Simulation summary

[r²SCAN] PtAgAu2 [P4/mmm]: mean Bader basin volume (Pt) = 17.9 Å³, mean Bader basin volume (Ag) = 14.5 Å³, mean Bader basin volume (Au) = 17.4 Å³
[r²SCAN] Rh3Sc5 [Cmmm, orthorhombic]: states at the Fermi level per eV per atom of its element (Sc 3d) = 0.32, states at the Fermi level per eV per atom of its element (Rh 4d) = 0.18
[r2SCAN+U] La5V2O12 [C2]: density = 5.73 g/cm³
[r²SCAN] SnIr4Y5 [P4/mmm, tetragonal]: unscreened plasma energy of free electrons = 4.02 eV, least unscreened plasma energy over polarisations = 3.56 eV, lowest plasmon = 11.48 eV, plasmonic quality −ε1/ε2 at 633 nm = 0.53, sunlight absorbed by an opaque piece = 39 %, daylight through a 10 nm film = 37 %
[r²SCAN] Hg3O2F2 [P21/c, monoclinic]: mean Bader basin volume (Hg) = 20.1 Å³, mean Bader basin volume (O) = 12.1 Å³, mean Bader basin volume (F) = 14.5 Å³
[r2SCAN+rVV10] C28H32Cl2MnN8O2 [P-1, triclinic]: gap slope with pressure = -149 meV/GPa, theoretical gap slope with log volume = 2.02 eV, theoretical least direct gap slope with log volume = 1.92 eV, log moment slope with log volume = -0.01, hydrostatic bulk modulus = 13.6 GPa
[r²SCAN] InPtGe [P4/nmm, tetragonal]: nearest neighbours (Pt–Ge) = 2.58 Å, nearest neighbours (Pt–In) = 2.80 Å
[r²SCAN] Al4PtIr3La2 [P-4m2, tetragonal], iridium-193 Mössbauer spectra: mean isomer shift against Ir metal = 1.23 mm/s
[r²SCAN] Al5CuY6 [Cmmm, orthorhombic]: formation energy = -0.40 eV per atom
[HSE] TlBiO2 [C2/c]: theoretical band gap = 1.76 eV
[r²SCAN] NbLi4KO5 [P-1, triclinic]: quadrupole coupling size (Nb) = 104 MHz, highest NQR line (Nb) = 17.1 MHz
[r2SCAN+U] AgMn6P7O24 [P21/m, monoclinic]: other spins edge below the valence band top = 0.14 eV, other spins edge above the conduction band bottom = 0.02 eV